DFT results

## 2H-SnS2 (P-3m1), -0.5% biaxial strain in the (0001) plane
PBE+D3(BJ) results
lattice constant a: 3.649 Å
lattice constant c: 5.821 Å
density: 4.522 g/cm³
mean distance to the nearest neighbour: 2.578 Å
shortest distance from S to its first shell of neighbours: 2.578 Å
longest distance from S to its first shell of neighbours: 2.578 Å
measured: unstrained SnS2 (CdI2 type, P-3m1): a = 3.646, c = 5.88 Å; unstrained SnS2 (hexagonal, P-3m1): density 4.5 g/cm³

## MoAg (Pmma), on the lattice of MoIr
PW91+SOC results
calculated band gap: 0.00 eV

## Nb3ZrC4 (Pmmm)
PET-MAD-S 1.6 (machine-learned potential) results
shear modulus (Hill average): 174.9 GPa
Young's modulus (Hill average): 431.5 GPa
Poisson's ratio (Hill average): 0.233
longitudinal speed of sound in a polycrystal: 8.222 km/s
transverse speed of sound in a polycrystal: 4.848 km/s
elastic Debye temperature: 705.4 K

## TiZrN2 (P4/mmm), 1 + 1 superlattice
DFT-PBE results
calculated band gap: 0.00 eV

## δ′-niobium nitride (P63/mmc)
PET-OMAD-S (machine-learned potential) results
formation energy: -1.34 eV/atom
measured: NbN (hexagonal): formation enthalpy -55.9 kcal/mol (298 K)

## Ga4P3As (P-4m2)
DFT-r2SCAN results
calculated smallest direct gap: 1.813 eV

## GaAlAu (R-3m), 2 + 2 superlattice
DFT-PBEsol results
density of states within about 0.4 eV of the Fermi level: 0.290 states/eV per atom
shear modulus (Hill average): 29.87 GPa
Young's modulus (Hill average): 81.82 GPa
Drude plasma energy (mean over directions): 7.781 eV
Drude plasma energy (in the basal plane): 7.800 eV
Drude plasma energy (along c): 7.744 eV

## ZnKAs (P-6m2)
WC results
remark: doubtful: the gap is so narrow that the bands may be inverted
hole mass (harmonic mean over directions): 0.150 m_e

## ZnCdSSe (P3m1)
PET-OMAD-S (machine-learned potential) results
volume: 23.5 Å³/atom

## Ni2Pt3 (P-3m1)
DFT-PBE results
volume: 14.9 Å³/atom

## Mg2SiSe4 (Fd-3m)
DFT-PBEsol results
longitudinal speed of sound in a polycrystal: 4.948 km/s
transverse speed of sound in a polycrystal: 2.639 km/s
elastic Debye temperature: 313.4 K

## ZnBeS2 (P-4m2)
DFT-r2SCAN results
volume: 16.9 Å³/atom